DFT results

At the PBE level, indium substituting for antimony (site 3 of 3) in BiSbTe₂ (P3m1) (1 in 9) (remark: doubtful: it includes the strain energy of another functional's geometry) shows a substitution energy E_sub of 0.4 eV.